Calculated properties

Na$_4$Mo$_3$As$_3$H in No. 176 | r2SCAN+rVV10 | formation energy: -0.33 eV atom⁻¹
YIr$_3$ in No. 194 | DFT-r2SCAN | formation energy: -0.65 eV atom⁻¹
Mg23RuW8O48 in P1 | r2SCANh | formation energy: -2.65 eV atom⁻¹
Sb$_2$Se$_3$ in No. 62 | HSE06+D3 | formation energy: -0.28 eV atom⁻¹; vs expt.: formation enthalpy = -127.6 kJ/mol (orthorhombic, 298 K)